At the r2SCAN level, tetragonal Y₂Cu₂In in P4/mbm, tetragonal (remark: doubtful: it includes the strain energy of another functional's geometry) shows a formation energy per atom of -0.45 eV/atom.
According to rMS-RPBEl, rhombohedral SrMg₂Au₂Si₂ in R3̄m, rhombohedral has a formation energy per atom of -0.51 eV/atom.
At the SevenNet-l3i5 (machine-learned potential) level, orthorhombic CuAlF₅ in Immm, orthorhombic shows a formation energy per atom of -2.67 eV/atom.
According to PBEsol, Pb2SeTe in Imma has a formation energy per atom of -0.44 eV/atom.
According to r2SCAN, HfZrGe2O8 in P-42m has a formation energy per atom of -2.57 eV/atom.
According to rev-vdW-DF2, orthorhombic ZrSnTe₄ in Imm2, orthorhombic has a formation energy per atom of -0.55 eV/atom.
According to r2SCAN+rVV10, trigonal AuNi₂InSb in P3m1, trigonal has a formation energy per atom of -0.17 eV/atom.
According to r2SCAN, orthorhombic CaVSe₃ in Pnma, orthorhombic has a formation energy per atom of -1.29 eV/atom.